Simulation summary

1. MnNb4Te8 (P63/mmc): r2SCAN+rVV10 mean Bader basin volume (Mn) 12.8 Å³, mean Bader basin volume (Nb) 16.2 Å³, mean Bader basin volume (Te) 32.0 Å³
2. Np3O8 (Cmmm): r2SCAN+U mean Bader basin volume (Np) 14.7 Å³, mean Bader basin volume (O) 15.2 Å³
3. Ag3ZnGaAl (P21/m): r2SCAN meta-GGA mean Bader basin volume (Ag) 18.4 Å³, mean Bader basin volume (Zn) 14.3 Å³, mean Bader basin volume (Ga) 17.0 Å³, mean Bader basin volume (Al) 11.6 Å³
4. Sb3As (R-3m): r2SCAN+rVV10 mean Bader basin volume (Sb) 27.3 Å³, mean Bader basin volume (As) 24.1 Å³
5. FeGeF6 (P-1): r2SCAN+U mean Bader basin volume (Fe) 9.6 Å³, mean Bader basin volume (Ge) 5.4 Å³, mean Bader basin volume (F) 13.8 Å³
6. CsCd2MnI8 (P-1): r2SCAN+U+rVV10 mean Bader basin volume (Cs) 42.3 Å³, mean Bader basin volume (Cd) 22.6 Å³, mean Bader basin volume (Mn) 12.9 Å³, mean Bader basin volume (I) 48.4 Å³
7. Fr4Pd(PO4)2 (P-1): r2SCAN meta-GGA mean Bader basin volume (Fr) 41.4 Å³, mean Bader basin volume (Pd) 21.7 Å³, mean Bader basin volume (P) 3.0 Å³, mean Bader basin volume (O) 17.8 Å³
8. RhCu6Au (P4/mmm): r2SCAN meta-GGA mean Bader basin volume (Rh) 15.7 Å³, mean Bader basin volume (Cu) 11.2 Å³, mean Bader basin volume (Au) 17.9 Å³
9. MgNb3S6 (P6322): r2SCAN meta-GGA mean Bader basin volume (Mg) 5.6 Å³, mean Bader basin volume (Nb) 13.1 Å³, mean Bader basin volume (S) 24.0 Å³
10. VRuAg2 (P4/nmm): r2SCAN meta-GGA mean Bader basin volume (V) 9.9 Å³, mean Bader basin volume (Ru) 17.4 Å³, mean Bader basin volume (Ag) 17.2 Å³
11. Ra2ZnTeO6 (Fm-3m): r2SCAN meta-GGA mean Bader basin volume (Ra) 23.7 Å³, mean Bader basin volume (Zn) 9.3 Å³, mean Bader basin volume (Te) 8.6 Å³, mean Bader basin volume (O) 12.8 Å³
12. ZrSnSe3S (Pmn21): r2SCAN+rVV10 mean Bader basin volume (Zr) 13.2 Å³, mean Bader basin volume (Sn) 16.1 Å³, mean Bader basin volume (Se) 32.1 Å³, mean Bader basin volume (S) 29.1 Å³
13. Mg7Pd2Zn (P3m1): r2SCAN meta-GGA mean Bader basin volume (Mg) 8.1 Å³, mean Bader basin volume (Pd) 49.5 Å³, mean Bader basin volume (Zn) 44.8 Å³
14. Ba3Sn4Bi (I4/mcm): r2SCAN meta-GGA mean Bader basin volume (Ba) 29.7 Å³, mean Bader basin volume (Sn) 38.1 Å³, mean Bader basin volume (Bi) 49.0 Å³
15. Sr2MgAu4Ga3 (P-4m2): r2SCAN meta-GGA mean Bader basin volume (Sr) 19.2 Å³, mean Bader basin volume (Mg) 7.1 Å³, mean Bader basin volume (Au) 29.9 Å³, mean Bader basin volume (Ga) 17.8 Å³
16. ZnBe3Se4 (P-43m): r2SCAN meta-GGA mean Bader basin volume (Zn) 13.7 Å³, mean Bader basin volume (Be) 2.4 Å³, mean Bader basin volume (Se) 31.8 Å³
17. GeB2O5 (P1): r2SCAN+rVV10 mean Bader basin volume (Ge) 7.8 Å³, mean Bader basin volume (B) 1.5 Å³, mean Bader basin volume (O) 17.0 Å³
18. MgFe2Pt9 (P4/mmm): r2SCAN meta-GGA mean Bader basin volume (Mg) 4.9 Å³, mean Bader basin volume (Fe) 9.5 Å³, mean Bader basin volume (Pt) 17.1 Å³
19. PtAlSi (F-43m): r2SCAN meta-GGA mean Bader basin volume (Pt) 29.0 Å³, mean Bader basin volume (Al) 5.5 Å³, mean Bader basin volume (Si) 14.3 Å³
20. Rb2NaUBr6 (P21/c): r2SCAN+U mean Bader basin volume (Rb) 30.1 Å³, mean Bader basin volume (Na) 9.8 Å³, mean Bader basin volume (U) 22.7 Å³, mean Bader basin volume (Br) 44.4 Å³
21. Cs4UNp3Se8 (R-3m): r2SCAN+rVV10 mean Bader basin volume (Cs) 37.9 Å³, mean Bader basin volume (U) 22.9 Å³, mean Bader basin volume (Np) 22.7 Å³, mean Bader basin volume (Se) 37.4 Å³
22. PbCd2MnO6 (P21/c): r2SCAN+U mean Bader basin volume (Pb) 13.3 Å³, mean Bader basin volume (Cd) 13.7 Å³, mean Bader basin volume (Mn) 6.8 Å³, mean Bader basin volume (O) 11.7 Å³
23. UTe2Cl2 (C2/m): r2SCAN+rVV10 mean Bader basin volume (U) 20.2 Å³, mean Bader basin volume (Te) 38.5 Å³, mean Bader basin volume (Cl) 30.4 Å³
24. K2Pm2ZrS6 (C2/m): r2SCAN+rVV10 mean Bader basin volume (K) 21.7 Å³, mean Bader basin volume (Pm) 18.3 Å³, mean Bader basin volume (Zr) 12.7 Å³, mean Bader basin volume (S) 34.0 Å³